Computed values

HSE06 predicts that monoclinic AgZnGaSe3 (space group Cm) has a lattice constant a of 13.62 Å, a lattice constant b of 4.028 Å, a lattice constant c of 5.951 Å, a density of 5.423 g/cm³, a mean distance to the nearest neighbour of 2.451 Å and a β of the conventional cell of 115.8 °.

LDA predicts that tetragonal CS2 (space group P42/mnm) has an electron effective mass of 1.45 electron masses.

HSE06 gives tetragonal C5H12S4 (space group I-4) (remark: doubtful) an electron effective mass of 1.58 electron masses.

r2SCAN predicts that orthorhombic Ti5NbCu6 (space group Immm) has a formation energy of -0.05 eV per atom.

MACE-MPA-0 (machine-learned potential) predicts that orthorhombic NbVTi2O8 (space group C222) has a volume of 12.4 Å³ per atom.

MACE-MPA-0 (machine-learned potential) gives Pb4SSe2Te (space group P4/mmm) a shear modulus (Hill average) of 20.12 GPa, a Young's modulus (Hill average) of 52.10 GPa, an elastic constant C11 of 68.38 GPa, an elastic constant C12 of 40.23 GPa, an elastic constant C13 of 17.03 GPa and an elastic constant C33 of 94.89 GPa.

HSE12s predicts that a 2D sheet of ordered W0.5Mo0.5O3 has a calculated band gap of 2.89 eV.

SevenNet-0 (machine-learned potential) gives hexagonal ZrCo6P4 (space group P-6m2) (remark: without LO-TO splitting) a highest zone-center phonon of 347 cm⁻¹.

HSE06 predicts that chalcopyrite AgGaS2 (space group I-42d) (+1.6% biaxial strain in the (100) plane) has a calculated smallest direct gap of 2.226 eV, a hole mass (harmonic mean over directions) of 0.567 m_e, an energy relative to the unstrained cell of 2.171 meV/atom and a mean in-plane stress, positive in tension of 1.063 GPa. In experiments on unstrained AgGaS2 (I-42d), the band gap is 2.56 eV.

MACE-MPA-0 (machine-learned potential) predicts that CsRhSe2 (space group R-3m) has a bulk modulus of 45 GPa.

PBEsol predicts that tetragonal Cu3PS4 (space group I-42m) has a lowest optical phonon at the zone centre (negative if imaginary) of 68.60 cm⁻¹.

SevenNet-0 (machine-learned potential) predicts that MgGeN2 (space group R-3m) has a lowest optical phonon at the zone centre (negative if imaginary) of 160.0 cm⁻¹.

MACE-MPA-0 (machine-learned potential) gives tetragonal CoAuSn (space group I4/mmm) a shear modulus (Hill average) of 21.03 GPa, a Young's modulus (Hill average) of 58.61 GPa, an elastic constant C11 of 129.8 GPa, an elastic constant C12 of 52.28 GPa, an elastic constant C13 of 82.98 GPa and an elastic constant C33 of 147.2 GPa.

PET-OMat-S (machine-learned potential) predicts that rhombohedral InB6As7 (space group R3) has a bulk modulus of 108 GPa.

PBEsol predicts that monoclinic MnNi2Co3 (space group C2/m) has a magnetic moment of 1.24 μB per atom.

r2SCAN predicts that tetragonal MgAg2SnS4 (space group P-42m) has a lattice constant a of 5.647 Å, a lattice constant c of 5.971 Å, a density of 4.247 g/cm³ and a mean distance to the nearest neighbour of 2.458 Å.

PBEsol predicts that tetragonal In2AlAs3 (space group I4/mmm) has a bulk modulus of 76 GPa.

RPA@r2SCAN gives tetragonal TiRu2Ni (space group P4/mmm) a formation energy of -0.27 eV per atom.

MACE-MPA-0 (machine-learned potential) gives cubic PdFe (space group Pm-3m) (remark: not the ground state) a formation energy of 0.06 eV per atom.

r2SCAN gives delafossite LaCuO2 (space group R-3m) (+1.6% biaxial strain in the (10-10) plane) a calculated band gap of 2.78 eV.

HSE06+D3(BJ) gives CH3SiNO (space group Pnma) an electron effective mass of 1.06 electron masses.

PET-OMat-S (machine-learned potential) gives tetragonal Ru2N (space group I41/amd) a formation energy of 0.43 eV per atom.

HSE06 predicts that tetragonal P3Cl14Br (space group I4/m) has a formation energy of -0.63 eV per atom.

TM predicts that CoNi5 (space group P-62m) (+2% biaxial strain in the (0001) plane) has a calculated band gap of 0.00 eV.